Crystal	Symmetry	Functional	E_f [eV/atom]
CFeO2Sr	P4/mmm	DFT (PBEsol)	-0.87